Simulation summary

RuRh2In3 (space group P4/mmm) by PET-MAD-S 1.6 (machine-learned potential) -> volume 16.5 A^3/atom
Hf2N2O (space group C2/m), -1% biaxial strain parallel to (001) by HSE06@PBE -> theoretical electronic band gap 3.17 eV
In2GaSe2S (space group P3m1) by r2SCAN+D4 -> electron effective mass m* 0.14 mₑ
LiBa4Nb3O12 (space group Im-3m) by evGW@r2SCAN -> strong optical absorption onset E_onset at 10 μm⁻¹ 4.981 eV, optical reflectance for 589 nm light 12.92 %, 589 nm refractive index 2.122, absorption index k at 589 nm 0.000, 193 nm refractive index 2.345, absorption index k at 193 nm 0.857
MnN2Se2 (space group P-3m1) by DFT-PBEsol -> magnetic moment 0.58 μB/atom
W2MoRh (space group R-3m) by MACE-MPA-0 (machine-learned potential) -> lowest optical phonon frequency at Γ (imaginary shown as negative) -47.90 cm-1
B6PBi3Sb2 (space group P3m1) by DFT-r2SCAN -> GH 78.77 GPa, Young's modulus E in the Hill approximation 185.7 GPa, elastic constant C11 205.5 GPa, elastic constant C12 48.10 GPa, elastic constant C13 31.31 GPa, elastic constant C33 235.6 GPa
Pd3AgSn2Sb6 (space group R-3) by DFT-r2SCAN -> density ρ 8.082 g cm⁻³, ⟨dNN⟩ 2.699 Å, lattice constant a 9.350 Å, lattice parameter c 11.36 Å, mean Ag-site bond distance (CN = 6) 2.810 Å
Y2CoCu (space group P4/mmm) by DFT-HSE06 (remark: not the ground state; doubtful) -> GH 38.66 GPa, Young's modulus E in the Hill approximation 96.22 GPa, elastic constant C11 114.9 GPa, elastic constant C12 36.03 GPa, elastic constant C13 36.42 GPa, elastic constant C33 117.3 GPa
PdAg2CuSn2 (space group Immm) by SevenNet-l3i5 (machine-learned potential) (remark: without LO-TO splitting) -> highest-frequency Γ mode without LO–TO splitting 159 cm-1
Ni2CuIn (space group P4/mmm) by SCAN+rVV10 -> formation energy -0.05 eV per atom
Zr6C2N (space group P-31m) by SevenNet-0 (machine-learned potential) -> lowest optical phonon frequency at Γ (imaginary shown as negative) 146.0 cm-1